## WMoSe4 [P-6m2]
r2SCAN+rVV10 results
electrons per atom (filled shells, W 5d): 5.0
band centre from the valence band top (filled shells, W 5d): -3.16 eV
electrons per atom (filled shells, Mo 4d): 5.2
band centre from the valence band top (filled shells, Mo 4d): -3.06 eV
electrons per atom (filled shells, Se 4p): 4.2
band centre from the valence band top (filled shells, Se 4p): -3.65 eV